{"formula": "one Zr atom on free-standing monolayer h-BN with a six-atom hole (one ring) whose 6 rim atoms each carry one H", "xc": "RPBE on r²SCAN+rVV10 geometries", "remark": "not checked against measurements", "barrier to pass through the sheet from where it lands [eV]": 0.20}
{"formula": "the second intermediate in the aqueous cleavage of the Si-O bond of Si(OH)2F-OSi(OH)3 (a cluster model of SiO2) by water (helped by H2PO4⁻)", "case": "3 further explicit waters, etchant at 1 mol/L, associative path; at this point: adduct", "xc": "B3LYP-D4/C-PCM", "Si-O distance (bond to the leaving group) [Å]": 1.742}
{"formula": "gaseous TaH2", "case": "name: tantalum dihydride", "xc": "binary-encounter-Bethe (BEB) theory on Hartree-Fock orbitals with an ωB97M-V threshold", "remark": "not checked against measurements; Hartree-Fock's electronic state may differ from DFT's; a ground state's spin is unsure", "total electron-impact ionization cross section at 50 eV [Å²]": 7.18, "total electron-impact ionization cross section at 70 eV [Å²]": 7.08, "total electron-impact ionization cross section at 100 eV [Å²]": 6.54, "total electron-impact ionization cross section at 200 eV [Å²]": 4.89, "total electron-impact ionization cross section at 500 eV [Å²]": 2.76, "total electron-impact ionization cross section at 1000 eV [Å²]": 1.65}
{"formula": "a rearranged form of bare C54-TiSi2(001), after adsorbing 23.0 H per nm²", "case": "1.57 nm² cell", "xc": "r²SCAN+rVV10", "remark": "a rebuilt layer, which a real surface needn't reach", "mean Bader charge (added H bonded to 1 Si and 1 Ti) [e]": -0.67, "mean H-Si bond length (added H bonded to 1 Si and 1 Ti) [Å]": 1.607, "mean H-Ti bond length (added H bonded to 1 Si and 1 Ti) [Å]": 1.920}
{"formula": "Pb2ZrTiO6", "sg": "R3m", "case": "interstitial F", "xc": "DD-RSH-CAM", "remark": "a lower state may be missing; the guest may have taken a host atom's site; this method missed its lab check", "transition level above valence band (+1/-1) [eV]": 1.80, "transition level below conduction band (+1/-1) [eV]": 2.59}
{"formula": "I atom transfer from adsorbed AlCl2I to the Al-terminated θ-CuAl2(001) surface, leaving AlCl2*", "xc": "optB88-vdW//rev-vdW-DF2", "remark": "this method puts whole depositions too far uphill", "reaction energy (each species adsorbed separately) [eV]": 0.04}
{"formula": "zinc-blende Ge0.5Si0.5", "sg": "No. 216", "case": "substitutional tantalum on the silicon site (Ta_Si)", "xc": "r2SCAN", "remark": "the spin is unsure", "unpaired electrons (charge +1)": 0.0, "unpaired electrons (charge 0)": 1, "unpaired electrons (charge -1)": 0.0, "local moment on the Ta atom (charge 0, in its PAW sphere) [μB]": 0.39}
{"formula": "ferroelectric LiTaO3", "case": "tungsten in an interstitial position (W_i)", "xc": "DD-RSH-CAM", "remark": "a lower state may be missing; spin-orbit coupling matters here, and is left out; less sure for a partly filled d or f shell; an unsure finite-size correction; the guest may have taken a host atom's site; this method missed its lab check", "transition level above valence band (+6/+5) [eV]": 3.75, "transition level below conduction band (+6/+5) [eV]": 2.88}
{"formula": "polar orthorhombic (Pca21) HfO2 with Ti on 6.25% of the cation sites", "case": "(001)-oriented film at -3% biaxial strain, single Hf30Ti2O64 special quasirandom structure", "xc": "r²SCAN+rVV10", "mean Born effective charge of Ti [e]": 5.16, "mean Born effective charge of Hf [e]": 5.24, "mean Born effective charge of O [e]": -2.62}
{"formula": "the reaction Al(CH3)ClF* → AlClF* + CH3* on Al-terminated RuAl(100)", "xc": "optB88-vdW//rev-vdW-DF2", "remark": "the same calculation in rev-vdW-DF2 missed its lab check; no saddle, as the path falls straight to the products", "energy of the proposed path's top above the adsorbed reactant [eV]": 1.05, "energy of the proposed path's top relative to the gas-phase reactant [eV]": -1.33}
{"formula": "a free-standing (11-20) film of 10 cation layers cut from wurtzite (P63mc) GaN", "case": "with 1 H2O taken up on each face per 29 Å² cell", "xc": "r²SCAN on r²SCAN+rVV10 geometries", "remark": "not checked against measurements", "energy relative to the bulk wurtzite (P63mc) phase and free H2O at 0 K [meV per cation]": 141.7}
{"formula": "Si3 Ti5", "sg": "No. 193", "case": "substitutional sodium on the titanium site (Na_Ti), lowest-energy inequivalent site", "xc": "RPBE on r²SCAN geometries", "remark": "not checked against measurements", "solution energy (against bulk Na and bulk Ti) [eV]": 2.85}
{"formula": "coherently strained Zr film on bare cubic TaN(100)", "case": "2 ML thick", "xc": "r²SCAN+rVV10", "remark": "a soft, vacancy-free slab, unlike the real crystal; the slab's layers can slide, which moves energies by 0.2 eV", "work function [eV]": 4.08, "shortest distance from the first layer to substrate N [Å]": 2.41, "Bader charge per atom of the first layer [e]": 0.84, "magnitude of the top layer's Hirshfeld spin moment per atom [μB]": 0.59, "top layer's d-band centre relative to the Fermi level [eV]": 1.57}
{"formula": "hexagonal La2O3", "case": "substitutional manganese on the lanthanum site (Mn_La), μ_tot(q = +2) = 2 μB, μ_tot(q = +1) = 3 μB", "xc": "r2SCAN", "remark": "one charge is never the lowest (negative U); the host also self-traps holes; such barriers missed their lab check, and real ones can be far lower", "classical capture barrier from the configuration-coordinate curves (hole capture at charge +1) [eV]": 0.00, "Marcus capture barrier (hole capture at charge +1) [eV]": 0.00}
{"formula": "the gas-phase reaction Rh(cod)Cp → Rh(cyclo[CH2CH2CHCHCH2CHCHCH]) + CpH", "case": "cod: 1,5-cyclooctadiene", "xc": "CCSD(T)//PBE0-D3(BJ)", "remark": "not checked against measurements; a ground state's spin is unsure", "reaction enthalpy at 298 K [kJ/mol]": 387.5}
{"formula": "reaction SnOF2(g) + e⁻ → SnF2⁺(g) + O⁻(g) + e⁻", "xc": "B2GP-PLYP-D3(BJ)//ωB97X-D3(BJ)", "remark": "not checked against measurements", "thermochemical threshold energy at 0 K [eV]": 11.64}